Calculated properties

With transition-state theory on rev-vdW-DF2//r2SCAN+rVV10 (no better than guessing on published processes), we obtain for the initial uptake of Si2H6 with no inhibitor on bare Si(100), with buckled dimers (p(2×2)) versus amorphous Si2N2O with 1.7 NH2, 3.4 OH and 3.4 NH per nm² (precursor at 10 Pa) (remark: this method missed its lab check on sticking probabilities; first steps on ideal surfaces, not a film's selectivity; one patch of a glass that a learned potential made; the slab has a lower form; this approach missed its lab check on selectivity) a log10 of the uptake rate on bare Si over that on Si2N2O (400 °C) of 8.4.

Calculations on an O vacancy near the interface of Hf0.5Zr0.5O2/SiO2 on Si(001) (0.1 Å into the amorphous SiO2 from interface 2, the first interface of SiO2 with Hf0.5Zr0.5O2, total charge 0, reaction: the O vacancy + H2 → 2 H on its cations) with HSE06 + transition-state theory with a kT/h prefactor (remark: one path at one site in one model; not checked against measurements) yield a log10 of the zero-point-corrected forward rate per second (at 125 °C) of 8.3, a log10 of the zero-point-corrected forward rate per second (at 400 °C) of 10.4, a log10 of the zero-point-corrected reverse rate per second (at 125 °C) of -19.0 and a log10 of the zero-point-corrected reverse rate per second (at 400 °C) of -5.7.

Calculations on the bond scission of adsorbed CH3CH(CH3)OH that gives CH3CH(CH2)OH* and H* on ruthenium (0001) with optB88-vdW//rev-vdW-DF2 (remark: the same calculation in rev-vdW-DF2 missed its lab check) yield an activation barrier from the adsorbed reactant of 0.71 eV and an energy of the transition state relative to the gas-phase reactant of -0.25 eV.

With DFT-r2SCAN, we obtain for wz-GaN:Ca,Ti with 4.17% Ca and 4.17% Ti as percentages of all cation sites (zero stress, one Ga44Ca2Ti2N48 special quasirandom structure (SQS)) (remark: the same calculation in r2SCAN+rVV10 missed its lab check) an optical permittivity perpendicular to c of 5.55 and an optical permittivity along c of 5.73.

Calculations on an O atom (bonded to 3 In and 1 Ga; 3.43 Å from the defect) at an O vacancy (charge 0; the missing O was bonded to 2 In and 1 Ga; nearest metals Ga at 1.6 Å, In at 1.9 Å, In at 2.4 Å, Ga at 3.0 Å and Ga at 3.4 Å) in amorphous InGaO_x (In/Ga = 1/2) with HSE06 on r2SCAN geometries (remark: such values missed their lab check; a learned potential made the glass; the sign means little, as η is near 1) yield a quadrupole coupling C_Q of ¹⁷O of -2.34 MHz.

With RPBE + transition-state theory with r2SCAN vibrations, we obtain for an adsorbed Cu atom on fcc-Cu(210) (non-reconstructed surface) (remark: the same calculation in r2SCAN missed its lab check; this ideal face wouldn't be stable in equilibrium) a log10 of the defect's own diffusion coefficient in cm²/s at 300 °C (across [001]) of -7.7.

With rev-vdW-DF2, we obtain for CH3CH2O on Rh(111) a net Bader charge on the adsorbate of -0.40 e, a work function change on adsorption (one adsorbate per 1.01 nm²) of -0.71 eV and a highest harmonic wavenumber of the adsorbate of 3012 cm-1.

With DFT (LDA), we obtain for La-doped, O-deficient tetragonal HfO2 (P42/nmc) with La on 6.25% of cation sites and compensating vacancies on 1.56% of O sites (zero stress, one Hf30La2O63 special quasirandom structure (SQS)) (remark: the same calculation in r2SCAN+rVV10 missed its lab check; the tetragonal cell is distorted, and is tetragonal only on average) an energy relative to the polar Pca21 phase of 21.4 meV per formula unit.